First-principles data

r²SCAN run on tetragonal TaP in I41md, self-supporting film (orientation (001), thickness 1.14 nm), 8 atomic layers, unlike faces with the top one Ta-terminated, with 9 Cl atoms/nm² adsorbed in an ordered layer on the top face, 300 K, current along the more conductive in-plane <100> axis (remark: not checked against measurements; for the clean film: magnetic here, unlike the bulk, perhaps spuriously; for the clean film: functionals differ widely on its moments) finished: ballistic conductance relative to the clean film along the same crystal direction = 1.38
RPBE on rescaled r2SCAN geometries run on TaN in P-6m2, free-standing 1.3 nm thick (0001) film, 9 atomic layers, both faces Ta-terminated, with 6.7 F atoms/nm² adsorbed in an ordered layer on the top face, 300 K, current along [1-100] (remark: not checked against measurements; a slightly lower magnetic state may exist; for the clean film: functionals differ widely on its moments) finished: ballistic conductance relative to the clean film along the same crystal direction = 0.610